Crystal; System; Functional; Remark; Result
amorphous InGaZnO4; "O atom (bonded to 1 In, 1 Ga and 2 Zn; 3.25 Å from the defect) at an O vacancy (charge +2; the missing O was bonded to 1 In and 2 Zn; nearest metals In at 2.2 Å, Zn at 2.4 Å, Zn at 2.5 Å, Ga at 2.7 Å and Ga at 2.8 Å)"; r²SCAN; "such values missed their lab check; a learned potential made the glass"; "¹⁷O quadrupole coupling C_Q (eQV_zz/h) -1.65 MHz; quadrupole asymmetry parameter η 0.81"
amorphous In-Ga-Zn oxide (In:Ga:Zn = 10:1:1); O atom (bonded to 2 In, 1 Ga and 1 Zn at 1.90 to 2.27 Å), defect-free, quenched sample 3; LAK on r2SCAN geometries; "such values missed their lab check; a learned potential made the glass"; ¹⁷O quadrupole coupling C_Q (eQV_zz/h) -2.92 MHz